First-principles data

LaCoGeN (space group P4/nmm), neutral cobalt vacancy, 32-atom cell; r2SCAN+rVV10; density of states N(E) averaged over approximately EF ± 0.4 eV 0.468 states/eV per atom
TiSn2 (space group Fddd), neutral tin vacancy (4-fold site), 36-atom cell; r2SCAN; average outward displacement of the defect's nearest neighbors 0.027 angstrom; maximum host-atom displacement 0.305 angstrom
VMo4Ir5 (space group P4/mmm); HSE06 (remark: doubtful: it includes the strain energy of another functional's geometry); formation energy per atom -0.39 eV atom⁻¹
Nb4Rh4AsP3 (space group Pm); PBEsol; density of states N(E) averaged over approximately EF ± 0.4 eV 0.640 states/eV per atom; Hill shear modulus 91.40 GPa; Hill Young's modulus EH 244.2 GPa; maximum zone-centre vibrational frequency of the computational cell 401.0 cm-1; NbRhP–NbRhAs mixing energy (Pnma endmembers as reference) 2.219 meV atom⁻¹; VRH Poisson's ratio 0.336
ordered Mg2.5Zn0.5In (space group C2/m), neutral zinc on the magnesium site (next to 8 Mg and 4 Zn), 32-atom cell; HSE06; density of states N(E) averaged over approximately EF ± 0.4 eV 0.332 states/eV per atom
Ag7In2Sn (space group Cm); PBEsol; K0 97 GPa
UO3 (space group P212121), (100) surface, 13.0 Å film; HSE06; surface energy γ 0.56 J/m2
Hf3Ti2C2N3 (space group Imm2), (0 1 0) facet, 8.9 Å film; LDA (remark: doubtful); density of states N(E) averaged over approximately EF ± 0.2 eV 0.242 states/eV per atom
Cd2HgSeTe2 (space group P3m1), antimony-for-selenium substitution (site 1 of 2), 1 in 6; r2SCAN; a 4.546 angstrom; cell length c 22.42 angstrom; mean dopant–neighbour distance over the 4 closest atoms 2.766 angstrom; relative change in volume per atom 0.911 %
AuCu2Zn (space group I-4m2), (1 0 0) facet, 5.6 Å film; HSEsol; density of states N(E) averaged over approximately EF ± 0.2 eV 0.240 states/eV per atom
MnPbTeO6 (space group P312); HSE06 (remark: not the ground state); formation energy per atom -1.30 eV atom⁻¹
Rh2O3(II)-type Fe2O3, (1 0 0) facet, 10.3 Å film; MACE-MPA-0 (machine-learned potential); surface energy γ 0.84 J/m2; vs observed: Fe2O3 (R-3c): mean surface energy 1.357 J/m²
Ca2AgGa5 (space group P21/m), neutral carbon interstitial, 32-atom cell, from the pure elements; r2SCAN; ΔEf 2.51 eV
stannite Ag2CdSnSe4, phosphorus-for-selenium substitution, 1 in 20; HSE06; a 5.983 angstrom; cell length c 12.52 angstrom; mean dopant–neighbour distance over the 4 closest atoms 2.486 angstrom; relative change in volume per atom -0.891 %
Se (space group P212121), neutral selenium vacancy (site 4 of 4), 32-atom cell; HSE06+D3(BJ); calculated largest gap near EF 2.228 eV; calculated E_LUMO − E_HOMO 2.228 eV; vs observed: undoped Se (P3121): band gap 1.79 eV
CaCuZnAl (space group R3m), neutral aluminum vacancy, 32-atom cell; MGGAC; density of states N(E) averaged over approximately EF ± 0.4 eV 0.400 states/eV per atom
Ti10Ga6C (space group P-31m); BEEF-vdW; density of states N(E) averaged over approximately EF ± 0.4 eV 0.950 states/eV per atom
SiTe (space group Cmc21); LDA (remark: doubtful: it relaxed to a cell whose proportions differ from the given one's by over 8%); calculated minimum direct band gap 0.550 eV
Mg4Pd2Sn5 (space group P2/m), gallium-for-tin substitution (site 2 of 3), 1 in 15; r2SCAN (remark: doubtful: the k-mesh, or the interpolation on it, may be too coarse); a 7.608 angstrom; unit cell dimension b 3.310 angstrom; cell length c 9.334 angstrom; mean dopant–neighbour distance over the 12 closest atoms 3.191 angstrom; relative change in volume per atom -1.113 %
ZrSe2Cl2, fluorine-for-chlorine substitution in a sheet, 8.33% F; HISS; CBM depth below vacuum 4.01 eV
AuIn6Bi2 (space group P2/m), (110) surface, 7.6 Å film; MS1; density of states N(E) averaged over approximately EF ± 0.2 eV 0.375 states/eV per atom
ScGaAl8N10 (space group Cm); r2SCAN; GaAl4N5–ScAl4N5 mixing energy (Imm2 endmembers as reference) 3.883 meV atom⁻¹
NaIrS2 (space group R-3m), neutral Na-on-Ir antisite, 28-atom cell, from the pure elements; rev-vdW-DF2 (remark: doubtful: it includes the strain energy of another functional's geometry); ΔEf -0.34 eV
HfTi5C2N4 (space group Pmm2), Mn substituting for Ti (site 5 of 5), 1 in 20; PBEsol; density of states N(E) averaged over approximately EF ± 0.4 eV 0.358 states/eV per atom; spin polarisation in the vicinity of the Fermi level 6.37 %; total spin moment per cell 4.104 μ_B; largest single-site spin moment (m_max) 3.412 μ_B